Computed values

Calculations on the band of the Si-N stretch of NH2 bonded to Si (mixed with the motion of the slab's own bonds; 3 modes per cell) at the reacting site after the step N-H* + Hf(MeCp)2Me(OMe) → N-Hf(MeCp)2(OMe)* + CH4 on β-Si3N4(0001) with 6.0 NH2 and 6.0 NH per nm² (1.5 nm² cell) with r2SCAN+rVV10 (remark: the product may have lower forms) yield a ⟨d⟩ of the stretching bonds of 1.723 Å, a Cartesian spring constant between the bonded atoms along the internuclear axis of 20.6 eV/Å² and a participation of the named motion in the band of 66 %. With r2SCAN+rVV10, we obtain for the band of the O-H stretch of hydrogen-bonded OH bonded to two Al (the lower in wavenumber of 2 such; 3 modes per cell) at the reacting site before the step O-SiMe3* + ZnEt2 → O-ZnEt* + SiMe3Et (earlier: SiMe3(NMe2) binds at O-H and loses NMe2 as HNMe2) on hydroxylated α-Al₂O₃(0001) surface with 15.3 bridging OH groups per nm² (supercell cross-section 1.4 nm²) a ⟨d⟩ of the stretching bonds of 0.973 Å, a Cartesian spring constant between the bonded atoms along the internuclear axis of 43.9 eV/Å² and a H···O H-bond distance of 2.07 Å. Calculations on the band of the antisymmetric Ge-H stretch of GeH2 bonded to two Ge (mixed with the Ge-H stretch of GeH2 bonded to Ge; one mode per cell) at the reacting site after the step Ge2H6(g) → Ge2H5* + H* (at the two atoms of one dimer (bare Ge and bare Ge)) on pristine Si(001)(2×1) (supercell cross-section 2.4 nm²) with r2SCAN+rVV10 (remark: the product may have lower forms) yield a ⟨d⟩ of the stretching bonds of 1.530 Å, a Cartesian spring constant between the bonded atoms along the internuclear axis of 15.9 eV/Å² and a participation of the named motion in the band of 66 %. With r2SCAN+rVV10, we obtain for the band of the O-H stretch of OH bonded to C and Hf (one mode per cell) at the reacting site after the step O-HfCl3* + glycol → O-HfCl2(OCH2CH2OH)* + HCl (earlier: HfCl4 binds at O-H and loses Cl as HCl) on Q³ α-cristobalite SiO₂(101) surface (4.9 SiOH nm⁻²) (supercell cross-section 1.6 nm²) (remark: the product may have lower forms) a ⟨d⟩ of the stretching bonds of 0.964 Å and a Cartesian spring constant between the bonded atoms along the internuclear axis of 48.6 eV/Å². With rev-vdW-DF2, we obtain for the band of the C-H stretch of CH3 bonded to N (mixed with the symmetric C-H stretch of CH3 bonded to Si; the higher in wavenumber of 2 such; one mode per cell) at the reacting site after the step SiMe3(NMe2) → SiMe3* + NMe2* on θ_O = 0.5 ML on W(110), threefold hollow sites, (2×1) (supercell cross-section 1.1 nm²) (remark: the product may have lower forms) a ⟨d⟩ of the stretching bonds of 1.106 Å. Calculations on the band of the C-H stretch of CH bonded to two C and Ru (the lower in wavenumber of 2 such; one mode per cell) at the reacting site after the step Ru(EtCp)2 → C14H17Ru* + H* (Ru(EtCp)2 dissociates at a C-H bond of an ethyl's CH3) on p(2×2)-O on Ir(111) at a quarter monolayer in fcc hollows (supercell cross-section 1.0 nm²) with r2SCAN+rVV10 (remark: the product may have lower forms) yield a ⟨d⟩ of the stretching bonds of 1.084 Å and a Cartesian spring constant between the bonded atoms along the internuclear axis of 32.3 eV/Å². Calculations on the band of the O-H stretch of OH bonded to two Hf (one mode per cell) at the reacting site after the step O-H* + O-MoO2Cl* → (O)2MoO2* + HCl (earlier: MoO2Cl2 binds at O-H and loses Cl as HCl) on (-111) facet of monoclinic HfO₂ hydroxylated to 2.3 terminal and 2.3 bridging OH sites per nm² (supercell cross-section 1.3 nm²) with rev-vdW-DF2 (remark: other bonds also changed, which the equation doesn't show; the product may have lower forms) yield a ⟨d⟩ of the stretching bonds of 0.970 Å. Calculations on the band of the S-H stretch of weakly hydrogen-bonded SH bonded to three Zn (2 modes per cell) on mixed adlayer of H₂S, SH and H on sphalerite-structure ZnS(110), formed by adsorbing one molecule per top-layer Zn and dissociating a third of the molecules (supercell cross-section 1.2 nm²) with DFT-PBEsol yield a ⟨d⟩ of the stretching bonds of 1.369 Å. With rev-vdW-DF2, we obtain for the band of the O-H stretch of hydrogen-bonded OH bonded to Ga and In (one mode per cell) at the reacting site before the step O-SiH2(NHtBu)* + H2O → O-SiH2(OH)* + tBuNH2 (earlier: SiH2(NHtBu)2 binds at O-H and loses NHtBu as tBuNH2) on amorphous InGaZnO4 with 6.9 OH per nm² (1.2 nm² cell) (remark: one small patch, and a learned potential made the glass) a ⟨d⟩ of the stretching bonds of 1.007 Å. Calculations on the band of the antisymmetric C-H stretch of CH3 bonded to N (2 modes per cell) at the reacting site after the step NMe2* → NMe* + CH3* (earlier: NMe2 is adsorbed alone) on clean Ru(0001) (supercell cross-section 1.0 nm²) with r2SCAN+rVV10 (remark: the product may have lower forms) yield a ⟨d⟩ of the stretching bonds of 1.095 Å and a Cartesian spring constant between the bonded atoms along the internuclear axis of 29.2 eV/Å². Calculations on the band of the N-H stretch of weakly hydrogen-bonded NH bonded to Al and Hf (one mode per cell) at the reacting site after the step N-H* + Hf(NMe2)4 → N-Hf(NMe2)3* + HNMe2 on AlN(10-10), with one NH2 on each top Al and one H on each top N (0.9 nm² cell) with rev-vdW-DF2 (remark: the product may have lower forms) yield a ⟨d⟩ of the stretching bonds of 1.033 Å. With r2SCAN+rVV10, we obtain for the band of the antisymmetric Mo-C stretch of C bonded to three Mo and O (mixed with the skeletal bend at C bonded to three Mo and O; one mode per cell) at the reacting site after the step Ru(dmbd)(CO)3 → Ru(dmbd)(CO)2* + CO* (dmbd = 2,3-dimethylbutadiene) on clean Mo(110) (supercell cross-section 1.1 nm²) (remark: the product may have lower forms) a ⟨d⟩ of the stretching bonds of 2.326 Å, a Cartesian spring constant between the bonded atoms along the internuclear axis of 4.6 eV/Å² and a participation of the named motion in the band of 58 %. Calculations on the band of the Hf-O stretch of O bonded to Hf and two Zr (mixed with the skeletal bend at Zr bonded to seven O; one mode per cell) at the reacting site before the step HfCl3* → HfCl2* + Cl* (earlier: HfCl4 dissociates at its bond to Cl) on m-ZrO₂(-111) surface without adsorbates (supercell cross-section 1.3 nm²) with r2SCAN+rVV10 yield a ⟨d⟩ of the stretching bonds of 1.970 Å, a Cartesian spring constant between the bonded atoms along the internuclear axis of 14.1 eV/Å² and a participation of the named motion in the band of 41 %.